Computed values

crystal; space group; system; lab value; functional; remark; result
WCr10; C2/m; +0.5% biaxial strain in the (010) plane; -; DFT-r2SCAN; -; "near-Fermi-level density of states (DOS, window half-width ≈ 0.4 eV) 0.665 states/eV per atom; total energy per atom referenced to zero strain 1.137 meV/atom; direction-averaged in-plane stress σ_ip (positive for tension) 2.989 GPa"
Ba2GeTe4; P21/m; -; -; DFT-PBEsol; -; ΔH_f -1.02 eV per atom
SnCdSSe; Pmmn; -; -; DFT-PBEsol; without LO-TO splitting; highest optical phonon frequency at Γ 192 cm⁻¹
W4Ag; I4/m; -; -; BEEF-vdW; -; V/N 16.6 Å³ per atom
CuZnO2; I41/amd; -; -; r2SCAN+D4; -; total magnetic moment per atom 0.25 μB per atom
HfNb3Mo2Ge4; Amm2; -; -; DFT-r2SCAN; -; near-Fermi-level density of states (DOS, window half-width ≈ 0.2 eV) 0.518 states/eV per atom
Na2AlH5; P4/mmm; -; -; DFT-PBEsol; -; ΔH_f -0.15 eV per atom
HfCuSn; P63/mmc; -; -; r2SCAN-L; -; near-Fermi-level density of states (DOS, window half-width ≈ 0.2 eV) 0.350 states/eV per atom
ZrSiO4; Pmmm; -; ZrSiO4 (phase not stated): band gap = 6.5 eV (approximate); PBE0; -; theoretical bandgap 3.95 eV
Pd2SbTe3; P-3m1; -; -; DFT-r2SCAN; -; "elastic tensor component C33 75.12 GPa; elastic tensor component C44 29.91 GPa; Voigt-Reuss-Hill Poisson ratio ν_VRH 0.306; polycrystalline P-wave velocity 3.424 km/s; speed of sound (shear waves, polycrystal) 1.809 km/s; θ_D from elastic constants 206.9 K"
K2GeF6; Fm-3m; -; -; SevenNet-l3i5 (machine-learned potential); -; "Hill shear modulus 9.27 GPa; VRH Young's modulus 23.76 GPa; Voigt-Reuss-Hill Poisson ratio ν_VRH 0.281; polycrystalline P-wave velocity 3.188 km/s; speed of sound (shear waves, polycrystal) 1.760 km/s; θ_D from elastic constants 230.2 K"
VCrC; P-31m; using the VCrN cell parameters; -; DFT-r2SCAN; -; near-Fermi-level density of states (DOS, window half-width ≈ 0.4 eV) 0.655 states/eV per atom
Li2PdSe2; Cmc21; -; -; DFT (LDA); doubtful: it includes the strain energy of another functional's geometry; ΔH_f -0.86 eV per atom
Au2CdGeS4; Pmn21; -; -; r2SCAN-L; -; theoretical minimum direct energy gap 1.493 eV
BeP2; P21/c; at 2.5 GPa; -; mBJ; -; hole effective mass (harmonic mean over directions) 0.498 m_e
Nb2PtPd3; Pmm2; -1.5% biaxial strain in the (100) plane; -; PET-OMAD-S (machine-learned potential); -; V/N 15.2 Å³ per atom
ScTiNi4Al2; P-6m2; -; -; DFT-PBEsol; without LO-TO splitting; highest optical phonon frequency at Γ 373 cm⁻¹
TiTaNiAl5; P2; -; -; HSE03; -; theoretical bandgap 0.00 eV
C2H6Hg; P21/c; -; -; rVV10; -; electron effective mass m* 0.89 m_e
In2Al2N3Sb; R3m; -; -; PET-OMat-S (machine-learned potential); without LO-TO splitting; highest optical phonon frequency at Γ 710 cm⁻¹
Ti5NbIr6; Immm; -; -; PET-OMAD-S (machine-learned potential); -; ΔH_f -0.82 eV per atom
Nb2TiGeC4; P3m1; -; -; MACE-MPA-0 (machine-learned potential); without LO-TO splitting; highest optical phonon frequency at Γ 551 cm⁻¹
MgSnO3; P4mm; -; MgSnO3 (phase not stated): optical gap = 3.38 eV (film, direct allowed, spray-deposited from 1:1 Mg:Sn solution, annealed at 500 C, Tauc plot); r2SCAN+D3(BJ); -; theoretical bandgap 1.95 eV
CdMnSn; P4/nmm; -; -; r2SCAN+rVV10; not the ground state; total magnetic moment per atom 0.00 μB per atom